formula; space group; system; theory; result
Ca4Sb2N; -; film with its surfaces parallel to the (100) planes, about 10 Å thick (on the ordered crystal's own axes), with Zn for the outermost Ca; PBEsol; "mean nearest-neighbour (NN) spacing 2.513 Å; thickness between the outermost atoms 7.544 Å; first-neighbor distance from a substitutional site to the film's host atoms 2.030 Å"
η-AuSn4; Ccce; (001) face, 6.5 Å film; r2SCAN; "mean nearest-neighbour (NN) spacing 2.703 Å; vertical distance between the film's topmost and bottommost nuclei 4.754 Å; minimum nearest-neighbour distance 2.700 Å"